fluorite CdF<sub>2</sub> (111) surface (space group Fm-3m, cubic), t<sub>film</sub> = 12.7 Å; PBEsol+D3(BJ) (remark: doubtful: it includes the strain energy of another functional's geometry); specific surface energy: 0.65 J/m²
HfZrNi2Sn2 (space group R3m), (11-20) surface, 4.3 Å film; DFT-PBE; specific surface energy: 1.66 J/m²